First-principles data

Formula	Space group	System	Method	Result	observed
CuNi12Ge3	P4/mmm, #123	-	r2SCAN meta-GGA	resistivity times mean free path along worst axis 26.3 ×10⁻¹⁶ Ω m²; spin polarisation of current 8 %	-
Sn4AgPd3Ca2	P-4m2, #115	-	r2SCAN meta-GGA	interband ε2 (3 eV) 4.5; interband ε2 (5 eV) 6.5	-
BiPd4Mg	C2/m, #12	-	r2SCAN meta-GGA	permittivity at 633 nm (ε1) -7.5; permittivity at 633 nm (ε2) 15	-
X2-Sc2SiO5	-	-	r2SCAN meta-GGA	bulk over shear modulus 1.93; longitudinal sound speed 8.05 km/s; transverse sound speed 4.45 km/s; mean sound speed 4.96 km/s; Debye temperature 650 K; minimum lattice thermal conductivity 1.8 W/(m K)	-
MnMgCs2Br6	R-3m, #166	-	r2SCAN+U+rVV10	energy above hull 13 meV/atom; density 4.35 g/cm³	-
Ti5NbMn6	Immm	-	r2SCAN meta-GGA	volume 14 Å³/atom	-
ZnAgSb	Aem2, #39	-	r2SCAN meta-GGA	field gradient Vzz (Ag) 13.3 ×10²¹ V/m²; field gradient's asymmetry (Ag) 0.17; field gradient Vzz (Zn) -4.38 ×10²¹ V/m²; field gradient's asymmetry (Zn) 0.48; quadrupole coupling size (Zn) 12.9 MHz; highest NQR line (Zn) 3.73 MHz	-
AcCr4Se8	R-3m	-	r2SCAN+rVV10	states at the Fermi level 0.29 per eV per atom	-
ZnCu2	Cmcm, #63	-	r2SCAN meta-GGA	unscreened plasma energy of free electrons 8.76 eV; least unscreened plasma energy over polarisations 8.15 eV; lowest plasmon 12.27 eV; plasmonic quality −ε1/ε2 at 633 nm 3.4; sunlight absorbed by an opaque piece 18 %; daylight through a 10 nm film 42 %	-
Sn5PTe4	Imm2, #44	-	r2SCAN+rVV10	unscreened plasma energy of free electrons 3.46 eV; least unscreened plasma energy over polarisations 3.22 eV; lowest plasmon 15.08 eV; plasmonic quality −ε1/ε2 at 633 nm 0.25; sunlight absorbed by an opaque piece 38 %; daylight through a 10 nm film 12 %	-
Au5Pd6Ca	Immm, #71	-	r2SCAN meta-GGA	interband ε2 (0.5 eV) 58; interband ε2 (0.75 eV) 37; interband ε2 (1 eV) 27; interband ε2 (1.25 eV) 23; interband ε2 (1.5 eV) 22; interband ε2 (2 eV) 17	-
LaAs2	Cmce, #64	-	r2SCAN+rVV10	states at the Fermi level per eV per atom of its element (La 5d) 0.17; states at the Fermi level per eV per atom of its element (La 4f) 0.057; states at the Fermi level per eV per atom of its element (As 4s) 0.015; states at the Fermi level per eV per atom of its element (As 4p) 0.40	-
Mn5V3	Cmmm, #65	-	r2SCAN meta-GGA	net magnetic moment 0.6 μB/atom	-
Mn2Cs3Br7	I4/mmm, #139	-	r2SCAN+U+rVV10 shifted to the HSE06 gap	refractive index at long wavelengths 1.82; electronic permittivity 3.32; refractive index at 589 nm 1.86; birefringence at long wavelengths 0.001; birefringence at 589 nm 0.003; Abbe number 29	-
Y2Fe3Ge5	Ibam	-	r2SCAN meta-GGA	net magnetic moment 0.0 μB/atom	-
Ag3RuBr7	Cm	-	r2SCAN+rVV10	calculated band gap 0.0 eV	-
La2BiSb4	P-4m2	-	r2SCAN+rVV10	field gradient Vzz (La) 5.64 ×10²¹ V/m²; field gradient's asymmetry (La) 0.52; quadrupole coupling size (La) 28.1 MHz; highest NQR line (La) 5.85 MHz; field gradient Vzz (Bi) 16.7 ×10²¹ V/m²; field gradient's asymmetry (Bi) 0.00	-
RhFrF6	R-3, #148	-	r2SCAN shifted to the HSE06 gap	refractive index at long wavelengths 1.73; electronic permittivity 2.98; refractive index at 589 nm 1.74; birefringence at long wavelengths 0.005; birefringence at 589 nm 0.085; onset of direct absorption at 1 per μm 2.07 eV	-
CsTi2(PO3F)2(PO4)F2	P2/c	-	r2SCAN meta-GGA	distance to the next valence band 0.02 eV	-
InHf4N	P2/m, #10	-	r2SCAN meta-GGA	colour CIELAB (L*) 77; colour CIELAB (a*) 1; colour CIELAB (b*) 4; colour CIELAB (C*) 4	-
C12H10Cl2N2	P2_1/c, #14	-	HSE06 hybrid DFT	calculated band gap 4.0 eV	-
NaCsO	P4/nmm, #129	-	r2SCAN+rVV10	calculated least direct gap 2.83 eV	-
RuSc4Sb	P2_1/m, #11	99Ru Mössbauer parameters	r2SCAN meta-GGA	isomer shift against Ru metal (Ru) 0.15 mm/s; quadrupole coupling (Ru) -0.38 mm/s; field gradient Vzz (Ru) -4.86 ×10²¹ V/m²; field gradient's asymmetry (Ru) 0.74	-
B2 RuPu	-	-	r2SCAN meta-GGA	shear modulus 21.5 GPa; Young's modulus 61.0 GPa; Poisson ratio 0.42; density 14.6 g/cm³; hydrostatic bulk modulus 126 GPa; universal anisotropy index 0.51	density 14.87 g/cm³ (CsCl type, from X-ray cell)